Computed values

H-transfer step from adsorbed SiH₂OH to the Ru(101̄1) surface, SiH₂OH* → SiHOH* + H*
functional: harmonic transition-state theory on optB88-vdW//rev-vdW-DF2
remark: the same calculation in rev-vdW-DF2 missed its lab check on barriers
log10 of the forward rate coefficient in s⁻¹ at 200 °C: 12.8
log10 of the forward rate coefficient in s⁻¹ at 300 °C: 12.8
log10 of the forward rate coefficient in s⁻¹ at 400 °C: 12.8
lg(k_rev/s⁻¹) at 300 °C, site-normalised, unit coverages: 10.3

the reaction cyclo[CCH2CH2CHCHCH2CHCH]* + O* → cyclo[CCH2CH2CHCCH2CHCH]* + OH* on Rh(100)
functional: harmonic transition-state theory on RPBE//rev-vdW-DF2
log10 of the forward rate coefficient in s⁻¹ per surface site at 200 °C, for unit coverages of the reactants: 0.9
log10 of the forward rate coefficient in s⁻¹ per surface site at 300 °C, for unit coverages of the reactants: 3.0
log10 of the forward rate coefficient in s⁻¹ per surface site at 400 °C, for unit coverages of the reactants: 4.5
lg(k_rev/s⁻¹) at 300 °C, site-normalised, unit coverages: 0.5